Relaxed structures from a DFT study of interstitial O near the interface of SiO2 on 4H-SiC(1-100)

They can include metastable forms and reference structures, such as a clean host or a free molecule. Learned potentials proposed many of the starting structures, and made any amorphous part.

A periodic cell (C160H8O139Si224, charge -1, net moment 1 μB), relaxed in HSE06:
531
Lattice="12.3112 10.0772 0 -12.3112 10.0772 0 -0.1149 0.7693 25.09" pbc="T T T"
Si -4.682 5.168 0.205
C -4.535 7.069 0.21
C 7.797 7.055 0.181
C -7.699 7.19 0.172
H -9.279 10.021 0.199
H 3.012 9.959 0.198
Si -4.695 15.239 0.202
Si 4.529 15.357 0.197
Si 4.503 5.159 0.308
C 1.49 7.17 0.284
Si 1.476 15.366 0.328
C 1.492 17.256 0.254
Si -1.564 5.132 0.387
Si 1.479 5.271 0.353
C -1.561 7.023 0.388
Si -1.577 15.213 0.368
C -1.563 17.104 0.361
C 4.521 6.936 0.633
Si 6.102 7.848 0.617
C 6.125 9.718 1.042
Si -9.254 7.754 1.146
Si -6.139 7.764 1.07
Si 3.027 12.859 1.134
C -6.214 14.596 1.089
C -3.164 14.605 1.15
C 6.078 14.684 1.086
Si -0.024 2.634 1.19
Si 3 2.734 1.159
C -3.163 4.537 1.156
C -0.018 4.522 1.209
Si -3.09 7.747 1.216
Si -0.031 7.747 1.212
Si 3.012 7.729 1.245
Si 9.203 7.747 1.191
C -9.272 9.619 1.222
C -6.14 9.642 1.187
C -3.116 9.64 1.21
C -0.08 9.627 1.226
C 3.031 9.604 1.235
C 9.176 9.649 1.176
Si -6.202 12.741 1.173
Si -0.019 12.72 1.18
Si 6.113 12.808 1.181
C -0.015 14.606 1.183
C 3.032 14.753 1.198
Si -0.037 17.824 1.195
C -0.088 19.7 1.212
Si -3.128 2.69 1.253
C 2.985 4.59 1.252
Si -3.128 12.764 1.251
Si -7.719 10.266 2.044
Si 4.596 10.272 2.001
Si 7.621 10.254 2.05
C -7.763 12.155 2.024
C 1.529 12.157 2.044
C 4.553 12.182 2.004
C -1.575 2.07 2.097
C 1.508 2.051 2.063
Si -10.826 10.248 2.064
Si -4.642 10.253 2.116
Si -1.589 10.255 2.122
Si 1.497 10.261 2.067
Si 10.704 10.252 2.104
C -4.669 12.138 2.095
C -1.568 12.149 2.093
C 7.634 12.162 2.09
Si -6.2 5.226 2.897
Si -3.135 5.205 2.936
Si 6.112 5.25 2.883
C -6.16 7.119 2.873
C 6.149 7.115 2.875
Si -3.138 15.286 2.925
C -3.102 17.18 2.947
C 3.054 17.209 2.933
Si -0.034 5.19 2.976
Si 3.03 5.23 2.989
C -3.105 7.101 2.967
C -0.035 7.091 2.974
C 3.011 7.116 3.016
Si -0.033 15.271 2.957
Si 3.044 15.323 2.961
C -0.026 17.17 2.954
Si 1.503 2.692 3.836
C -4.671 4.59 3.819
C -1.592 4.582 3.837
C 4.585 4.589 3.819
Si -7.708 7.748 3.796
Si -4.647 7.731 3.828
Si 4.629 7.73 3.773
Si 7.633 7.721 3.786
C -10.818 9.62 3.839
C -7.719 9.631 3.822
C 1.491 9.629 3.846
C 4.595 9.634 3.793
C 7.651 9.619 3.821
Si -7.742 12.783 3.808
Si -4.66 12.783 3.842
Si -1.572 12.777 3.847
Si 1.512 12.777 3.824
Si 4.569 12.78 3.798
Si 7.65 12.775 3.842
C -4.667 14.664 3.814
C -1.585 14.663 3.825
C 1.509 14.667 3.85
C 4.584 14.674 3.816
Si -1.574 17.799 3.837
Si 1.509 17.813 3.834
Si -1.576 2.693 3.852
C 1.495 4.578 3.877
Si -1.569 7.725 3.856
Si 1.493 7.737 3.876
C -4.643 9.614 3.869
C -1.579 9.614 3.876
C 10.726 9.611 3.858
Si -0.043 0.174 4.727
C -0.039 2.069 4.726
Si 9.184 10.249 4.719
Si -9.269 10.255 4.706
Si -6.189 10.26 4.718
Si -3.11 10.256 4.748
Si -0.035 10.258 4.737
Si 3.053 10.251 4.694
Si 6.118 10.253 4.694
C -9.271 12.148 4.71
C 9.194 12.149 4.729
C -6.201 12.15 4.699
C -3.112 12.15 4.729
C -0.032 12.155 4.719
C 3.043 12.151 4.702
C 6.107 12.152 4.694
Si -4.656 5.22 5.596
Si -1.581 5.219 5.61
Si 1.495 5.219 5.638
Si 4.587 5.229 5.584
C -7.715 7.118 5.582
C -4.646 7.112 5.603
C -1.572 7.109 5.628
C 1.492 7.113 5.65
C 4.591 7.123 5.588
C 7.674 7.119 5.593
Si -4.654 15.307 5.583
Si -1.578 15.299 5.598
Si 1.502 15.297 5.62
Si 4.585 15.298 5.589
C -1.567 17.188 5.613
C 1.51 17.19 5.616
Si -0.043 2.7 6.491
C -3.113 4.589 6.493
C -0.054 4.589 6.514
C 3.049 4.592 6.503
Si -6.181 7.741 6.479
Si -3.109 7.739 6.501
Si -0.043 7.738 6.525
Si 3.057 7.736 6.489
Si 6.133 7.739 6.465
C -9.269 9.625 6.485
C -6.183 9.627 6.488
C -3.102 9.627 6.515
C -0.038 9.627 6.511
C 3.044 9.627 6.479
C 6.128 9.629 6.474
C 9.205 9.628 6.496
Si -9.273 12.78 6.473
Si -6.19 12.782 6.459
Si -3.106 12.782 6.494
Si -0.039 12.781 6.486
Si 3.039 12.776 6.468
Si 6.119 12.775 6.456
Si 9.203 12.776 6.495
C -6.192 14.667 6.467
C -3.109 14.669 6.485
C -0.046 14.669 6.501
C 3.049 14.668 6.498
C 6.115 14.664 6.47
Si -3.11 17.816 6.486
Si -0.036 17.813 6.502
Si 3.055 17.814 6.485
C -0.037 19.701 6.501
Si 4.587 10.254 7.346
C -7.726 12.152 7.326
C 4.584 12.15 7.324
C -1.568 2.083 7.401
C 1.491 2.075 7.359
Si -10.811 10.258 7.372
Si -7.726 10.258 7.353
Si -4.644 10.262 7.374
Si -1.565 10.264 7.401
Si 1.505 10.258 7.373
Si 7.665 10.259 7.361
Si 10.742 10.262 7.388
C -4.652 12.154 7.354
C -1.565 12.163 7.398
C 1.493 12.153 7.356
C 7.657 12.153 7.353
C -6.17 7.113 8.248
C 6.144 7.116 8.241
Si -6.19 15.302 8.227
Si 6.119 15.299 8.233
Si -3.107 5.225 8.267
Si -0.057 5.223 8.29
Si 3.051 5.222 8.282
C -3.105 7.118 8.278
C -0.048 7.115 8.306
C 3.057 7.116 8.279
Si -3.104 15.306 8.257
Si -0.053 15.301 8.278
Si 3.051 15.296 8.28
C -3.099 17.198 8.267
C -0.039 17.193 8.287
C 3.06 17.191 8.273
Si 1.483 2.696 9.122
C -4.66 4.593 9.097
Si -7.691 7.73 9.14
Si 4.622 7.731 9.135
Si 7.674 7.747 9.141
C -7.717 9.614 9.118
C -4.633 9.632 9.146
C 4.594 9.615 9.116
C 7.679 9.633 9.137
Si -7.72 12.782 9.073
Si -4.651 12.785 9.115
Si 1.484 12.772 9.12
Si 4.59 12.779 9.071
Si 7.659 12.783 9.115
C -4.657 14.672 9.091
C 1.486 14.663 9.146
Si 1.51 17.818 9.149
Si -1.564 2.711 9.184
C -1.59 4.603 9.218
C 1.485 4.586 9.15
C 4.608 4.593 9.164
Si -4.64 7.747 9.154
Si -1.587 7.747 9.193
Si 1.51 7.741 9.155
C -10.813 9.627 9.151
C -1.559 9.636 9.18
C 1.498 9.628 9.155
C 10.754 9.636 9.17
Si -1.562 12.79 9.18
C -1.586 14.681 9.208
C 4.605 14.669 9.165
Si -1.582 17.824 9.177
C -9.261 12.122 9.903
C 3.05 12.122 9.902
C 6.106 12.146 9.95
Si -9.253 10.226 9.997
Si 3.059 10.226 10
Si -6.185 10.264 9.986
Si -3.098 10.274 10.044
Si 6.127 10.263 9.98
Si 9.215 10.274 10.035
C -6.204 12.146 9.95
C -3.119 12.156 10.013
C 9.191 12.156 10.014
C -0.017 2.096 10.104
Si -0.026 10.27 10.081
C -0.017 12.174 10.101
Si -0.024 20.346 10.076
Si -4.665 5.235 10.839
Si -4.662 15.314 10.831
Si 1.48 5.235 10.912
C -7.645 7.114 10.926
C -4.633 7.134 10.939
C 1.516 7.126 10.933
C 4.668 7.115 10.92
C 7.682 7.136 10.925
Si 1.48 15.313 10.908
C 1.516 17.203 10.927
Si 4.649 5.221 10.968
Si -1.598 5.257 11.02
C -1.606 7.151 11.001
Si -1.595 15.336 11.008
Si 4.647 15.298 10.972
C -1.599 17.229 10.984
Si -9.276 12.777 11.596
Si 3.035 12.781 11.593
C 3.035 4.585 11.728
C 6.138 9.681 11.748
Si -6.244 12.755 11.697
Si 6.066 12.754 11.697
C 3.033 14.668 11.731
C -3.194 4.565 11.779
Si 3.113 7.696 11.762
Si -6.138 7.807 11.829
Si -0.032 7.763 11.809
Si 6.177 7.807 11.816
C -9.235 9.569 11.778
C 3.073 9.57 11.787
C -6.174 9.68 11.752
C -3.092 9.699 11.835
C 9.225 9.699 11.826
Si -3.103 12.766 11.778
Si 9.207 12.764 11.781
C -6.102 14.628 11.842
C -3.191 14.644 11.769
C 6.206 14.626 11.847
Si -0.032 17.839 11.801
Si 3.109 17.774 11.762
Si -0.013 2.754 11.914
C -0.046 4.65 11.924
Si -3.142 7.822 11.876
C -0.022 9.629 11.88
Si -0.015 12.834 11.91
C -0.047 14.729 11.918
Si -3.135 17.9 11.854
C -0.014 19.703 11.875
C 1.615 2.055 12.641
Si -7.72 10.282 12.634
Si 4.592 10.283 12.636
C 1.614 12.141 12.633
C -7.797 12.17 12.575
C -4.708 12.203 12.621
C 4.513 12.173 12.573
C 7.602 12.201 12.621
C -1.577 2.091 12.7
Si -10.734 10.227 12.673
Si 1.566 10.238 12.671
Si -4.665 10.338 12.658
Si 7.65 10.335 12.651
C -1.577 12.171 12.701
Si -1.551 10.301 12.786
Si 10.769 10.298 12.777
O -3.618 4.943 13.132
O -3.611 15.018 13.123
O 3.296 6.915 13.206
O 3.277 17.005 13.216
O -0.073 7.103 13.31
O -0.081 17.178 13.302
Si 2.993 5.331 13.428
O 6.391 7.508 13.444
Si 2.985 15.416 13.432
O -5.931 7.516 13.461
O -3.349 7.577 13.509
Si -5.151 14.523 13.497
Si 7.153 14.521 13.505
O -3.331 17.646 13.483
Si 0.088 5.508 13.608
Si 0.08 15.583 13.603
H -1.645 2.477 13.726
H -1.646 12.563 13.724
O 2.123 2.528 13.922
O 2.12 12.614 13.915
O -4.996 12.914 13.86
O 7.314 12.91 13.861
H -7.682 9.832 14.04
H 4.634 9.836 14.042
Si -8.548 12.856 14.107
Si 3.759 12.864 14.102
O 1.572 5.251 14.176
O -10.542 9.734 14.204
O -4.708 9.742 14.176
O 7.616 9.73 14.164
O 1.706 9.782 14.216
O 1.562 15.332 14.178
O 4.005 4.402 14.303
Si -4.662 8.117 14.332
Si 7.667 8.103 14.305
O 3.997 14.487 14.307
O -1.493 9.86 14.367
O 10.865 9.859 14.355
O -5.673 5.116 14.844
O -0.904 5.088 14.809
O -5.654 15.202 14.835
O -0.914 15.156 14.8
O -8.113 12.171 15.476
O 4.199 12.171 15.466
O 2.79 7.784 15.632
Si 1.758 9.038 15.641
Si -10.489 9.027 15.65
O 2.847 17.843 15.737
O 7.686 7.83 15.894
O -4.664 7.86 15.93
Si -1.129 9.444 15.893
Si -1.072 19.504 15.874
O 0.237 8.567 15.954
O 0.3 18.64 15.951
Si -6.2 15.26 16.347
Si -0.947 4.689 16.374
O 5.054 6.409 16.384
Si -0.968 14.769 16.369
Si 6.129 15.238 16.372
O -1.267 3.105 16.459
O -7.199 6.419 16.463
O -1.302 13.19 16.475
O -2.274 18.688 16.536
O -2.353 8.69 16.595
Si 3.966 7.534 16.728
O -9.964 10.123 16.733
Si -8.277 7.546 16.831
O 2.299 10.098 16.753
O -0.827 10.716 16.824
O 11.509 10.701 16.817
Si -8.086 12.93 16.905
Si 4.21 12.913 16.904
O -6.8 13.878 16.93
O 4.64 9.014 16.998
O 5.49 13.871 16.951
O 2.983 3.862 17.112
O 0.476 4.929 17.145
O -2.153 5.47 17.091
O -7.632 9.04 17.087
O 2.955 13.91 17.102
O 0.458 15.004 17.139
O -2.179 15.554 17.07
O -4.852 5.255 17.232
Si -3.8 8.381 17.24
Si 8.576 8.372 17.171
O -4.896 15.404 17.239
Si -0.589 2.046 17.476
Si -0.635 12.131 17.499
O 0.965 2.428 17.702
Si 3.638 10.132 17.68
Si -8.663 10.168 17.708
O 0.918 12.504 17.734
Si 1.559 3.93 17.849
O 7.947 9.741 17.816
Si 1.535 13.997 17.845
O 4.22 11.632 17.897
O -8.072 11.663 17.918
Si -3.49 5.552 17.996
O -4.495 9.667 17.992
Si -3.513 15.649 17.981
O 3.15 7.121 18.07
O 3.3 17.211 18.218
O -3.635 7.156 18.322
O -3.619 17.262 18.303
O -1.229 2.193 18.942
O -1.296 12.256 18.959
O -3.434 14.479 19.112
O -3.394 4.41 19.152
O -9.07 9.623 19.178
O 3.312 9.551 19.154
O 1.833 4.335 19.386
Si 3.432 7.95 19.436
Si 8.137 10.265 19.37
O 1.822 14.409 19.377
Si -4.255 10.239 19.53
Si -8.919 8.048 19.554
O 9.692 9.843 19.584
O 4.984 7.551 19.742
O -2.685 9.812 19.666
O 7.965 11.907 19.707
O -4.405 11.905 19.801
O -7.436 7.81 20.134
O 7.131 9.297 20.213
Si -3.788 13.412 20.312
Si 8.591 13.363 20.302
O -0.525 18.308 20.317
O 2.24 7.594 20.448
O -0.475 8.273 20.416
Si -0.998 2.216 20.545
O -5.26 9.349 20.501
O 2.155 17.725 20.479
Si -1.069 12.32 20.563
Si -1.566 19.501 20.731
Si 6.063 8.196 20.782
Si -1.585 9.424 20.79
Si 1.246 4.388 20.893
Si 1.218 14.454 20.875
O 0.206 3.161 21.04
O 0.171 13.235 21.027
O 0.436 15.87 21.029
O -2.385 2.831 21.097
O 0.476 5.815 21.061
Si 0.762 7.413 21.084
Si -6.167 8.098 21.087
O -0.811 10.816 21.108
O 11.584 10.78 21.055
O -2.44 12.984 21.11
Si 0.672 17.472 21.057
O -5.349 6.705 21.263
O -4.61 14.405 21.35
O 7.795 14.279 21.422
O 6.782 6.903 21.467
O 5.021 9.092 21.628
O 9.768 8.984 21.926
O 2.461 4.17 21.974
O -2.573 8.952 21.965
O 2.438 14.244 21.953
Si -4.497 5.656 22.177
Si -4.578 15.839 22.169
O -3.095 16.543 22.261
O -3.051 6.418 22.366
O -6.82 8.359 22.536
O 0.867 7.945 22.588
O 0.659 18 22.566
Si -2.866 17.967 23.043
Si -2.897 7.876 23.091
O -9.367 8.984 23.149
Si 4.625 9.525 23.108
O 3.066 9.187 23.363
O 4.957 11.095 23.406
Si 2.742 4.5 23.54
Si 2.743 14.592 23.507
Si -7.83 8.933 23.637
O -4.987 5.482 23.724
Si 1.521 8.852 23.731
O -11.54 10.308 23.714
O 0.772 10.312 23.73
O -4.969 15.545 23.721
Si 1.413 18.877 23.67
O 4.086 5.397 23.841
O -7.335 10.492 23.765
O 7.662 11.056 23.827
O 4.091 15.501 23.776
O 1.447 5.401 23.944
O -4.268 8.235 23.931
O 8.118 8.214 23.918
O -1.82 10.926 23.93
O 10.497 10.94 23.907
O -4.66 10.961 23.893
O 1.457 15.503 23.918
O 5.675 8.781 24.029
H -1.657 15.558 24.047
O -1.59 18.147 24.038
H -1.629 5.481 24.068
O -1.617 8.082 24.068
Si 6.171 11.376 24.459
Si -0.334 1.03 24.591
O 2.837 3.234 24.595
Si -0.333 11.105 24.604
Si -6.132 11.185 24.588
Si -3.241 11.271 24.639
Si 9.071 11.294 24.608
O 2.848 13.347 24.578
O -0.101 2.645 24.799
O -0.106 12.723 24.794
O -6.343 12.786 24.778
O -3.23 12.889 24.843
O 9.115 12.911 24.842
O 6.067 12.974 24.758
